At the HSE06 level, TbCu4In intermetallic in F-43m shows an intrinsic thermopower at room temperature with a scattering rate proportional to the density of states of -96 μV/K, an intrinsic thermopower at 600 K with a scattering rate proportional to the density of states of -74 μV/K and an intrinsic thermopower at 900 K with a scattering rate proportional to the density of states of -61 μV/K.